[r2SCAN] TaNbW2S8 [P-6m2, No. 187], V_Ta^{0} center, 48-atom supercell, referenced to the pure elements (remark: doubtful: it includes the strain energy of another functional's geometry): E_form = 5.6 eV
[AM05] La6PtZn5 [C2/m], neutral Zn vacancy (next to 8 La, 2 Pt and 4 Zn), 36-atom cell, from the pure elements (remark: doubtful: it includes the strain energy of another functional's geometry): E_form = 1.1 eV
[PBEsol] Sr2Sc2O5 [C2/m, No. 12], V_O^{0} center (4-fold site), 36-atom supercell, referenced to the pure elements: E_form = 6.2 eV
[PET-OMat-S (machine-learned potential)] Sr4N2HBr [R-3m, No. 166], V_H^{0} center, 32-atom supercell, referenced to the pure elements: E_form = 1.1 eV